At the r2SCAN+rVV10 level, the band of the Mo-H stretch of MoH bonded to three Cl and O (one mode per cell) at the reacting site after the step O-MoCl4* + SiH4 → O-MoHCl3* + SiH3Cl (earlier: MoCl5 binds at O-H and loses Cl as HCl) on Q³ α-cristobalite SiO₂(101) surface (4.9 SiOH nm⁻²) (cell area 1.6 nm²) (remark: such values missed their lab check in r2SCAN+rVV10; noisy force constants; the product may have lower forms) shows a harmonic wavenumber of 1993 cm-1, an anharmonic wavenumber (Morse estimate) of 1928 cm-1 and a harmonic wavenumber with D in place of H of 1418 cm-1.